iron thiogallate (FeGa2S4), sheet, isotropic in-plane strain of +0.75%; PBEsol; magnetic moment per atom 0.54 μ_B/atom
ordered PbS0.5Se0.5 in R-3m; PET-OMat-S (machine-learned potential); elastic stiffness coefficient c44 38.14 GPa; ν_H 0.284; longitudinal sound velocity v_l (polycrystalline) 3.245 km s⁻¹; S-wave velocity of the polycrystalline material 1.783 km s⁻¹; Θ_D (elastic) 193.7 K
Mo2SeTe3 in Imm2; rev-vdW-DF2; V/N 24.2 Å^3/atom
B2Te5 in I4/m; HSE06@PBE; theoretical E_gap 1.27 eV
HfZr2VN4 in Pmm2, [010] axis strained uniaxially by -2.4%; PBE; theoretical E_gap 0.00 eV
HfWN2 in P-6m2; SevenNet-0 (machine-learned potential); elastic stiffness coefficient c44 52.27 GPa; ν_H 0.382; longitudinal sound velocity v_l (polycrystalline) 4.945 km s⁻¹; S-wave velocity of the polycrystalline material 2.161 km s⁻¹; Θ_D (elastic) 333.5 K
lanthanum scandate (LaScO3) in P3m1, external pressure of 12 GPa; PBEsol; (V − V_0)/V_0 -7.611 %
Mg4As2S in P-6m2; PBEsol (remark: doubtful); average electronic part of the relative permittivity 7.240; orientationally averaged refractive index in the long-wavelength limit 2.691
CuZrWO6 in P42nm; LDA+U; CBM effective mass 2.43 m0
Fe3Ni2Co3Ga2 in P4mm; PBE; mass density 8.457 g/cm^3; mean nearest-neighbour distance 2.467 Å; cell length a 2.906 Å; unit-cell edge length c 13.97 Å; mean Ni-site bond distance (CN = 14) 2.656 Å
ordered InSe0.25S0.75 in P-3m1, (0001)-plane biaxial strain: -1%; PBE+D3(BJ); V/N 26.7 Å^3/atom
aluminum antimonide (AlSb), uniaxial [111] strain of +1%, laterally clamped; PBEsol (remark: doubtful: the k-points may have missed a band edge, or a crossing of bands); CBM effective mass 0.34 m0; vs lab value: unstrained AlSb (F-43m): electron mass 0.39 m_e (300 K)